## ThAsTe (space group P4/nmm)
r2SCAN+rVV10 results
band centre from the Fermi level (filled shells, As 4p): -3.06 eV
electrons per atom (filled shells, Te 5s): 1.7
band centre from the Fermi level (filled shells, Te 5s): -11.76 eV
electrons per atom (filled shells, Te 5p): 4.3
band centre from the Fermi level (filled shells, Te 5p): -3.45 eV

## SmAsSe (space group P4/nmm)
r2SCAN results
band centre from the Fermi level (filled shells, Se 4p): -2.24 eV

## LuNiP (space group P63/mmc)
r2SCAN results
band centre from the Fermi level (filled shells, P 3p): -4.20 eV

## Th2Mn2Si2C (space group C2/m)
r2SCAN results
band centre from the Fermi level (filled shells, Si 3p): -2.93 eV
electrons per atom (filled shells, C 2p): 3.2
band centre from the Fermi level (filled shells, C 2p): -3.29 eV

## U2Ni12P7 (space group P-6)
r2SCAN results
band centre from the Fermi level (filled shells, P 3p): -5.33 eV

## Y4AsS3 (space group I4/mmm)
r2SCAN results
band centre from the Fermi level (filled shells, S 3p): -5.47 eV

## Y6As2TeSe3 (space group C2/m)
r2SCAN+rVV10 results
band centre from the Fermi level (filled shells, Te 5s): -12.96 eV
electrons per atom (filled shells, Te 5p): 4.5
band centre from the Fermi level (filled shells, Te 5p): -4.55 eV
electrons per atom (filled shells, Se 4p): 4.6
band centre from the Fermi level (filled shells, Se 4p): -5.09 eV

## InTe5 (space group Cm)
r2SCAN+rVV10 results
band centre from the Fermi level (filled shells, Te 5p): -2.92 eV

## calcium protactinium nickel phosphide CaPaNi2P2 (space group P-3m1)
r2SCAN results
band centre from the Fermi level (filled shells, P 3p): -3.73 eV

## yttrium nickel palladium arsenide Y2Ni3PdAs4 (space group P-4m2)
r2SCAN results
band centre from the Fermi level (filled shells, As 4s): -12.08 eV
electrons per atom (filled shells, As 4p): 3.7
band centre from the Fermi level (filled shells, As 4p): -4.54 eV

## La6SnGe2Te3 (space group C2/m)
r2SCAN+rVV10 results
band centre from the Fermi level (filled shells, Te 5s): -11.29 eV
electrons per atom (filled shells, Te 5p): 4.5
band centre from the Fermi level (filled shells, Te 5p): -3.03 eV

## tin molybdenum sulfide Sn2Mo15S19 (space group P63/m)
r2SCAN results
band centre from the Fermi level (filled shells, S 3p): -3.66 eV